DFT results

We ran PBEsol on B2 Ga1 O6 Sr1 (R-3) and found that its bulk modulus is 108 GPa. When the Ta-W-Nb compound Ta2W4Nb (R-3m) is calculated with PBEsol, the bulk modulus is 268 GPa. When Ta4WN5 (P-6m2) is calculated with PBEsol, the bulk modulus is 371 GPa. When BaCa2MgO (P4/mmm) is calculated with r2SCAN, the bulk modulus is 36 GPa. We ran r2SCAN on As2 Cl3 F5 Rb2 (P1) and found that its bulk modulus is 11 GPa. We ran SevenNet-l3i5+D3(BJ) (machine-learned potential) on Ga1 Ge1 Sb1 Se1 (P3m1) and found that its bulk modulus is 26 GPa. When ordered ZnSe0.2Te0.8 (I-4m2) is calculated with PBEsol, the bulk modulus is 53 GPa. When Br4 Rb2 S1 (I4/mmm) is calculated with PBEsol, the bulk modulus is 10 GPa.